Calculated properties

rhodium(111) bonded to osmium dioxide (110) was studied in r²SCAN+rVV10, where its interfacial work of separation equals 2.43 J/m^2, its work of adhesion W$_{ad}$ (at most 2γ_metal) equals 2.43 J/m^2, its contact angle equals 95 ° and its interlayer distance at the interface equals 1.56 Å.